Crystal & Symmetry & System & Functional & Nearest-neighbor distance averaged over all atoms [Å] & Film thickness (nucleus to nucleus) [Å] & Minimum interatomic distance [Å] \\
\hline
(100) Sc3AuO6 surface & P-1 & 9.6 Å film & HSE & 1.988 & 9.065 & 1.893 \\